Simulation summary

Compound  Symmetry  System  Functional  Mean-field Curie temperature from the magnetic force theorem [K]
Co  P63/mmc  transition: Curie  LDA force theorem, mean field  1420
Ca₂MnNi₃  R-3m  transition: Curie  PBE force theorem, mean field  337
CsCoFeO4  P63  transition: Curie  PBE force theorem, mean field  2750
Fe₃Co₄Ge  Im-3m  transition: Curie  PBE force theorem, mean field  1724
γ′-Fe₃PdN  -  transition: Curie  PBE force theorem, mean field  1308